PBE0-D3(BJ) gives gaseous GeF4(CO) a dipole moment μ of 0.88 D, an ε_HOMO of -11.16 eV, a calculated ε_LUMO − ε_HOMO of 9.32 eV, a zero-point energy (ZPE) of 41.7 kJ/mol, a standard molar entropy at 298 K of 397 J/(mol K) and an ω of the strongest IR band (harmonic) of 793 cm-1.
scalar-relativistic r²SCAN predicts that a two-atom system of uncharged Nb and Te in free space (lowest state found, positive when the dipole vector (− to +) points toward Te) has a dipole moment function μ(R) at R = 1.4 Å of 0.93 D, a dipole moment function μ(R) at R = 1.5 Å of 0.30 D, a dipole moment function μ(R) at R = 1.6 Å of -1.09 D, a dipole moment function μ(R) at R = 1.8 Å of -2.32 D, a dipole moment function μ(R) at R = 2 Å of -3.09 D and a dipole moment function μ(R) at R = 2.2 Å of -3.78 D.
scalar-relativistic r²SCAN predicts that a two-atom system of uncharged He and Mn in free space (lowest state found, positive when the dipole vector (− to +) points toward Mn) has a dipole moment function μ(R) at R = 0.05 Å of 0.68 D, a dipole moment function μ(R) at R = 0.07 Å of 0.85 D, a dipole moment function μ(R) at R = 0.1 Å of 0.63 D, a dipole moment function μ(R) at R = 0.125 Å of 0.55 D, a dipole moment function μ(R) at R = 0.15 Å of 0.50 D and a dipole moment function μ(R) at R = 0.2 Å of 0.46 D.
scalar-relativistic r²SCAN gives a two-atom system of uncharged V and Cr in free space (lowest state found, positive when the dipole vector (− to +) points toward Cr) a dipole moment function μ(R) at R = 0.2 Å of 0.34 D, a dipole moment function μ(R) at R = 0.25 Å of -0.59 D, a dipole moment function μ(R) at R = 0.3 Å of -0.66 D, a dipole moment function μ(R) at R = 0.35 Å of 0.11 D, a dipole moment function μ(R) at R = 0.4 Å of 0.08 D and a dipole moment function μ(R) at R = 0.45 Å of 0.17 D.
PBE0-D3(BJ) predicts that gaseous Se(NHMe)2 has a dipole moment μ of 2.47 D, an ε_HOMO of -6.31 eV, a calculated ε_LUMO − ε_HOMO of 5.95 eV, a zero-point energy (ZPE) of 287.1 kJ/mol, a standard molar entropy at 298 K of 355 J/(mol K) and an ω of the strongest IR band (harmonic) of 535 cm-1.
ωB97M-V without VV10//ωB97X-D3(BJ) gives gaseous InBr3(SMe2) (name: tribromo(dimethyl sulfide)indium) a permanent dipole moment of 6.03 D.
scalar-relativistic r²SCAN predicts that a two-atom system of uncharged Ca and Se in free space (lowest state found, positive when the dipole vector (− to +) points toward Se) has a dipole moment function μ(R) at R = 0.6 Å of -2.42 D, a dipole moment function μ(R) at R = 0.7 Å of -3.42 D, a dipole moment function μ(R) at R = 0.8 Å of -3.10 D, a dipole moment function μ(R) at R = 0.9 Å of -2.83 D, a dipole moment function μ(R) at R = 1 Å of -2.62 D and a dipole moment function μ(R) at R = 1.1 Å of -0.43 D.
ωB97M-V without VV10//ωB97X-D3(BJ) predicts that gaseous ZnMe(OH) (name: hydroxo(methyl)zinc) has a permanent dipole moment of 1.84 D.
rev-vdW-DF2 predicts that gaseous Al(NMe3)2Cl2H (from the crystal with space group Pnma, 4 formula units per primitive cell) has a permanent dipole moment of 2.28 D, a mean Al–Cl bond distance of 2.196 Å and a mean Al–N bond distance of 2.184 Å.
PBE0-D3(BJ) gives gaseous [B(vinyl)3]2 a dipole moment μ of 0.05 D, an ε_HOMO of -7.43 eV, a calculated ε_LUMO − ε_HOMO of 5.34 eV, a zero-point energy (ZPE) of 697.6 kJ/mol, a standard molar entropy at 298 K of 585 J/(mol K) and an ω of the strongest IR band (harmonic) of 1458 cm-1.
PBE0-D3(BJ) predicts that gaseous HfF(OH)3 has a dipole moment μ of 3.07 D, an ε_HOMO of -9.16 eV, a calculated ε_LUMO − ε_HOMO of 8.54 eV, a zero-point energy (ZPE) of 101.8 kJ/mol, a standard molar entropy at 298 K of 392 J/(mol K) and an ω of the strongest IR band (harmonic) of 4023 cm-1.
ωB97X-D3(BJ) gives gaseous Hf(SiCl(OSiH3)2)Cp2Cl a total dipole moment of 4.86 D.
ωB97M-V without VV10//ωB97X-D3(BJ) predicts that gaseous ZnEt(CF3) (name: ethyl(trifluoromethyl)zinc) has a permanent dipole moment of 3.24 D.
ωB97X-D3(BJ) gives gaseous W(NH2NH)Cl4 a total dipole moment of 4.93 D.
PBE0-D3(BJ) gives gaseous AlH3(NHMe2) a dipole moment μ of 5.30 D, an ε_HOMO of -7.36 eV, a calculated ε_LUMO − ε_HOMO of 6.79 eV, a zero-point energy (ZPE) of 304.9 kJ/mol, a standard molar entropy at 298 K of 334 J/(mol K) and an ω of the strongest IR band (harmonic) of 1827 cm-1.
rev-vdW-DF2 gives gaseous Ru(C5H3BrI)(C5H5) (C5H3BrI has SMILES Brc1c[cH-]cc1I) (from the crystal with space group P212121, 4 formula units per primitive cell, hypothetical packing copied from the Fe analogue) a permanent dipole moment of 2.65 D, a lowest harmonic frequency of 19 cm-1 and a mean Ru–C bond distance of 2.179 Å.
ωB97M-V without VV10//ωB97X-D3(BJ) gives gaseous Mo(NtBu)Cl (name: (tert-butylimido)chloromolybdenum) a permanent dipole moment of 3.48 D.
PBE0-D3(BJ) predicts that gaseous MoI4 has a total dipole moment of 0.00 D, an ε_HOMO of -6.75 eV, a calculated HOMO–LUMO separation of 3.10 eV, a zero-point energy (ZPE) of 7.2 kJ/mol and a standard molar entropy at 298 K of 429 J/(mol K).
PBE0-D3(BJ) predicts that gaseous ZnClBr has a dipole moment μ of 0.35 D, an ε_HOMO of -8.74 eV, a calculated ε_LUMO − ε_HOMO of 6.99 eV, a zero-point energy (ZPE) of 5.7 kJ/mol, a standard molar entropy at 298 K of 290 J/(mol K) and an ω of the strongest IR band (harmonic) of 480 cm-1.
ωB97M-V without VV10//ωB97X-D3(BJ) gives gaseous ZnCl(NMe2) (name: chloro(dimethylamido)zinc) a permanent dipole moment of 2.14 D.
PBE0-D3(BJ) predicts that gaseous YCp3(py) (py: pyridine) has a dipole moment μ of 5.79 D, an ε_HOMO of -5.22 eV, a calculated ε_LUMO − ε_HOMO of 3.36 eV, a zero-point energy (ZPE) of 901.0 kJ/mol, a standard molar entropy at 298 K of 607 J/(mol K) and an ω of the strongest IR band (harmonic) of 795 cm-1.
scalar-relativistic r²SCAN predicts that a two-atom system of uncharged F and Ar in free space (lowest state found, positive when the dipole vector (− to +) points toward Ar) has a dipole moment function μ(R) at R = 0.35 Å of 2.30 D, a dipole moment function μ(R) at R = 0.4 Å of 0.17 D, a dipole moment function μ(R) at R = 0.45 Å of -1.86 D, a dipole moment function μ(R) at R = 0.5 Å of 0.57 D, a dipole moment function μ(R) at R = 0.6 Å of 0.15 D and a dipole moment function μ(R) at R = 0.7 Å of -0.72 D.
ωB97M-V without VV10//ωB97X-D3(BJ) gives gaseous GeHMe3 (name: trimethylgermane) a permanent dipole moment of 0.49 D.
ωB97M-V without VV10//ωB97X-D3(BJ) predicts that gaseous MoCl5 (name: molybdenum pentachloride) has a permanent dipole moment of 1.14 D.